Computed values

NiSO3·5H2O [P1]
functional: r2SCAN+rVV10
heat of formation: -1.12 eV/atom

tetragonal Au2CdGeTe4 [I-42m, no. 121]
functional: r²SCAN
heat of formation: -0.15 eV/atom

orthorhombic In2O6SnZn [Ibca, no. 73]
functional: r2SCAN+rVV10
heat of formation: -1.85 eV/atom

hexagonal LaO6Sc3 [P6_3/mmc, no. 194]
functional: r²SCAN
heat of formation: -3.55 eV/atom

triclinic BaCrMoTe4 [P-1, no. 2]
functional: r²SCAN
heat of formation: -0.81 eV/atom

tetragonal BaPtTe3Zn [P4/nmm, no. 129]
functional: r²SCAN
heat of formation: -0.85 eV/atom

orthorhombic Fe4N (tetrairon nitride) [Cmce, no. 64]
functional: PBEsol
heat of formation: -0.08 eV/atom
expt.: Fe4N (Pm-3m): formation enthalpy = -2.55 kcal/mol (298 K)

rhombohedral Ge10Mg11Mn7Ni2O40 [R-3m, no. 166]
functional: r2SCAN+U
heat of formation: -2.31 eV/atom

SrRuO5 [P-1]
functional: r²SCAN
heat of formation: -1.47 eV/atom

monoclinic La2O12Re4Sr [Pm, no. 6]
functional: r2SCANh
heat of formation: -2.34 eV/atom

monoclinic AuGaO4Zr [C2/m, no. 12]
functional: r2SCAN+rVV10
heat of formation: -2.29 eV/atom

orthorhombic La2N2S2Si [C222_1, no. 20]
functional: r2SCAN+rVV10
heat of formation: -1.88 eV/atom